crystal & symmetry & case & functional & remark & defect formation energy [eV] \\
\hline
Ni₃Sn & P6₃/mmc & neutral nickel vacancy, Ni-rich environment, 24 atoms per supercell & PET-OMat-S (machine-learned potential) & - & 0.84 \\
PbGeCSi & R3m & neutral silicon vacancy, 28-atom supercell, referenced to the pure elements & AM05 & doubtful: it includes the strain energy of another functional's geometry & 1.16 \\
Ti₄GaAl₃ & Cmmm & neutral aluminum vacancy (next to 2 Al, 2 Ga and 8 Ti), 32-atom supercell, referenced to the pure elements & PBE & doubtful: it includes the strain energy of another functional's geometry & 2.38 \\
Hf₃TiC₄ & R3̄m & neutral hafnium vacancy (site 1 of 2), 32-atom supercell, referenced to the pure elements & LDA & - & 9.98 \\
NbMoS₄ & P6̄m2 & neutral molybdenum vacancy, 24-atom supercell, referenced to the pure elements & r²SCAN+rVV10 & - & 7.01 \\
Ge₇Si & Cmm2 & neutral germanium vacancy (site 3 of 5), Ge-rich environment, 32 atoms per supercell & PBEsol & - & 2.41 \\
Nb₂CN & P3̄m1 & neutral niobium vacancy, 36-atom supercell, referenced to the pure elements & PBEsol & - & 4.10 \\
HfTa2NbC4 & Cmmm & neutral Ta-on-Nb antisite, 32-atom cell, from the pure elements & PBE & - & -0.11 \\
Zn3S2Se & P3m1 & neutral Zn interstitial, 36-atom cell, from the pure elements & LAK & doubtful: it includes the strain energy of another functional's geometry & 3.96 \\
Mo₄S₃Se₃Te₂ & Pm & neutral molybdenum vacancy (site 1 of 4), 24-atom supercell, referenced to the pure elements & LDA & doubtful: it includes the strain energy of another functional's geometry & 5.52 \\
MoN & P6₃/mmc & neutral molybdenum vacancy (site 1 of 2), Mo-rich chemical potentials, 32 atoms per supercell, biaxial ε∥ = -1% in (0001) & PET-MAD-S 1.6 (machine-learned potential) & - & 0.40 \\
HfTaNbC₃ & P3m1 & neutral antisite tantalum on the hafnium sublattice, 24-atom supercell, referenced to the pure elements & LDA & doubtful: it includes the strain energy of another functional's geometry & 1.03 \\
InAlAsBi & Pm & neutral In-on-Al antisite (site 1 of 2), 32-atom cell, from the pure elements & r2SCAN & - & 0.10 \\
InCu₃O₂ & R3̄m & neutral indium vacancy, 24-atom supercell, referenced to the pure elements & PBEsol & - & 0.85 \\
rutile-type RhO₂ & - & neutral interstitial boron atom, O-rich environment, 24 atoms per supercell & PBEsol & - & -2.34 \\
GeSiO₄ & C222₁ & neutral oxygen vacancy (site 1 of 2), 24-atom supercell, referenced to the pure elements & PBE & - & 3.81 \\
In₄Se₃S & P3m1 & neutral selenium vacancy (site 3 of 3), 32-atom supercell, referenced to the pure elements & LDA & doubtful: it includes the strain energy of another functional's geometry & 2.41 \\
In2GaN3 & P3m1 & neutral N vacancy (site 2 of 6), 36-atom cell, from the pure elements & LDA & - & 1.94 \\
Ga3Sb2As & Imm2 & neutral H interstitial, 30-atom cell, from the pure elements & r2SCAN & - & 1.65 \\
WMoSe₂Te₂ & P3m1 & neutral antisite tungsten on the selenium sublattice (next to 3 Mo), 24-atom supercell, referenced to the pure elements & r²SCAN+rVV10 & - & 5.67 \\
alpha-ScHO2 & Pnma & neutral H vacancy, 32-atom cell, from the pure elements & SevenNet-0 (machine-learned potential) & - & 2.38 \\
WMo₂Ge₆ & C2/m & neutral antisite tungsten on the germanium sublattice (next to 5 Ge, 3 Mo and 2 W), 27-atom supercell, referenced to the pure elements & PET-OMAD-S (machine-learned potential) & - & 2.15 \\
MgZnGe₂O₆ & Pmc2₁ & neutral magnesium vacancy, 40-atom supercell, referenced to the pure elements & PET-OMat-S (machine-learned potential) & - & 8.10 \\
GaAlP₂ & P3m1 & neutral phosphorus vacancy (next to 3 Al and 1 Ga), 36-atom supercell, referenced to the pure elements & r2SCAN & doubtful: it includes the strain energy of another functional's geometry & 4.62 \\
Ca₂Si₃C & R32 & neutral calcium vacancy (next to 4 C, 6 Ca and 10 Si), 24-atom supercell, referenced to the pure elements & r2SCAN & doubtful: it includes the strain energy of another functional's geometry & 1.58 \\
α-Li₃N & - & neutral lithium vacancy (6-fold site), N-rich environment, 32 atoms per supercell & r2SCAN & doubtful: it includes the strain energy of another functional's geometry & 0.85 \\
rucklidgeite (PbBi2Te4) & R-3m & neutral Cu interstitial, 28-atom cell, from the pure elements & r2SCAN & doubtful: it includes the strain energy of another functional's geometry & 1.11 \\
Ba₂ZrSnO₆ & P4/mmm & neutral oxygen vacancy (next to 2 Sn), 30-atom supercell, referenced to the pure elements & RPBE & doubtful: it includes the strain energy of another functional's geometry & 3.80 \\
InAlAsSb & P3m1 & neutral Sb vacancy, 36-atom cell, from the pure elements & PBE & doubtful: it includes the strain energy of another functional's geometry & 2.79 \\
In₂GaAlN₄ & I4̄ & neutral interstitial oxygen atom, 32-atom supercell, referenced to the pure elements & SevenNet-l3i5 (machine-learned potential) & - & 0.93 \\
ZnAl2O4 spinel & Fd-3m & neutral O vacancy, 28-atom cell, from the pure elements & PBEsol & doubtful: it includes the strain energy of another functional's geometry & 5.97 \\
SiC & Imm2 & neutral carbon vacancy, Si-rich chemical potentials, 32 atoms per supercell, biaxial ε∥ = +2.25% in (110) & rVV10 & doubtful: it includes the strain energy of another functional's geometry & 3.87 \\